Computed values

α-quartz SiO2 in P3221, carbon replacing oxygen neighboring phosphorus replacing silicon, charge +1, spin 1, about C1 symmetry, nucleus: C with 1 P at 1.71 Å and 1 Si at 1.82 Å, part of the defect and with the most spin
functional: DD-PBE0 on HSE06 geometries
¹³C isotropic hyperfine parameter a_iso: 128 MHz
¹³C anisotropic hyperfine parameter b (A∥ = a + 2b): -37.9 MHz
atomic spin population (Voronoi partitioning): 1.706 electrons

amorphous InGaZnO4, O atom (bonded to 2 In, 1 Ga and 1 Zn; 3.33 Å from the defect) at interstitial H (charge -1; as a hydroxyl; nearest metals Zn at 2.3 Å, Ga at 2.4 Å, Zn at 2.6 Å, Ga at 2.7 Å and Zn at 2.7 Å)
functional: r²SCAN
remark: not checked against measurements; a learned potential made the glass; the structure isn't a minimum in HSE06; it may ionize in a larger cell; metals trap two of the electrons, and in HSE06 such forms are almost never as stable as charge +1; includes a lasting rearrangement of the glass; without the cell's charged background, about 0.2 eV higher per unit of positive charge; with the core hole its sign may differ
initial-state O 1s core-level binding energy shift relative to the O average in the defect-free film: 0.34 eV
defect-induced initial-state shift in the O 1s binding energy of the same atom: 0.09 eV

clean ruthenium (0001) surface, MoO2Cl2 adsorbed on a full inhibitor layer of ethanol (bound by EtOH → C2H5O* + ½ H2; 5.7 per nm²), simulation cell cross-section 1.57 nm²
functional: optB88-vdW//r2SCAN+rVV10
remark: not checked against measurements; the adsorbed precursor is ionized, so this holds only at about one per cell
molecular ΔE_ads (negative for binding): -0.81 eV

amorphous Si3N4 surface with 4.3 NH2 nm⁻² and 4.3 NH nm⁻², reaction [C5H7O2]* + WCl5 → Cl* + [C5H7O2]WCl4 at a full inhibitor layer of acetylacetone (enol) (bound by Hacac + NH2* → C5H7O2* + NH3; 3.4 per nm²), less one molecule per cell,, 1.16 nm² periodic slab, gas held at 10 Pa
functional: transition-state theory on r2SCAN+rVV10
remark: not checked against measurements; its edge-sharing tetrahedra may be unusually reactive; one patch of a glass that a learned potential made; the slab has a lower form; with estimated vibrations
log10 A (s⁻¹), reaction from the adsorbed state, 400 °C: 13.2
log10 of the first-order rate constant for reaction of the adsorbed species, in s⁻¹, at 400 °C: -13.6